We ran r²SCAN on r²SCAN+rVV10 geometries on a substrate-free Hf₀.₅Zr₀.₅O₂ film 6 cation layers thick, cut parallel to the (1̄11) plane of the monoclinic P21/c crystal (Hf and Zr in alternate planes, bare, doped with 1 Sr for Hf and 1 O vacancy per 44 Å² cell, dopants in the second cation layer) (remark: the same calculation in r2SCAN+rVV10 missed its lab check; includes a move of the O vacancy to the surface) and found that its segregation energy from the film's middle (negative if favorable) is -0.710 eV per Sr.